Calculated properties

We ran DFT-HSE06 on WV₂O₈ [Cmm2] and found that its calculated band gap is 2.37 eV.
We ran vdW-DF-cx on SnPb₅Te₆ [P3̄m1] and found that its shear modulus is 27.1 GPa and its Young's modulus is 67.5 GPa.
When SnAl₂O₅ [Pbam] is calculated with DFT-r2SCAN, the volume is 12.3 Å³ per atom.
We ran DFT-r2SCAN on YCa₂ [P3̄m1] and found that its spin polarisation of the current, negative for the minority spin is 0.00 %, its lowest plasma frequency of any direction is 2.22 eV, its highest plasma frequency of any direction is 2.31 eV, its resistivity times mean free path is 26.3 10⁻¹⁶ Ω m², its resistivity times mean free path, along the best axis is 21.5 10⁻¹⁶ Ω m² and its resistivity times mean free path, along the worst axis is 29.5 10⁻¹⁶ Ω m².
When the (2̄ 1 2) surface of Zr₁₃Mg₄O₃₀ [P1] is calculated with DFT-r2SCAN, the surface energy is 1.03 J/m².
When GaAu₄Pt₂ [Cmmm] is calculated with DFT-r2SCAN, the spin polarisation of the current, negative for the minority spin is 0.00 %, the lowest plasma frequency of any direction is 2.52 eV, the highest plasma frequency of any direction is 4.69 eV, the resistivity times mean free path is 22.6 10⁻¹⁶ Ω m², the resistivity times mean free path, along the best axis is 15.2 10⁻¹⁶ Ω m² and the resistivity times mean free path, along the worst axis is 46.7 10⁻¹⁶ Ω m².
We ran r²SCAN, from the Fermi surface on HgMg₂ [P4/nmm] and found that its mean plasma frequency is 7.33 eV.
We ran DD-r²SCANH with spin-orbit coupling on GeSi₄Se₆ [F4̄3m] and found that its calculated band gap is 2.66 eV.